double perovskite Sr2MgUO6 / r2SCAN / elastic stiffness C46: 1.7 GPa
UPt2Si2 (C2/m, No. 12) / r2SCAN / max. atomic-sphere spin moment ms: 2.36 μ_B; vs measured: UPt2Si2 (P4/nmm): ordered moment 1.67 μB (for U)
Rb2NpI2Br4 (I4/mmm, No. 139) / r²SCAN+U / average volume per atom: 40.5 Å3/atom
C14H12CdN6O6 (P2_1/c, No. 14) / r²SCAN+rVV10 / average Cd Bader charge: 1.37 e / average C Bader charge: 0.57 e / average O Bader charge: -1.26 e / average N Bader charge: -1.00 e / average H Bader charge: 0.35 e
CsGd2CuS4 (Cmcm, No. 63) / r²SCAN+rVV10 / effective hole mass parallel to a: 1.1 m_0 / c-axis hole effective mass: 3.6 m_0 / hole mass along the b-axis: 7.4 m_0
Sr2Mn(BO3)2 (C2/m, No. 12) / r²SCAN+U / K/μ: 2.19 / longitudinal speed of sound: 6.22 km s⁻¹ / transverse wave speed cT: 3.32 km s⁻¹ / average elastic wave velocity vm: 3.71 km s⁻¹ / θD: 484 K / minimum lattice contribution to the thermal conductivity: 1.4 W/(m K)
Na4Co3PaO8 (C2/m, No. 12) / HSE06 / computed electronic band gap: 2.26 eV
Fr2AuBr (R-3m, No. 166) / r²SCAN+rVV10 / shortest Fr–Au distance: 3.64 Å / shortest Fr–Br distance: 3.67 Å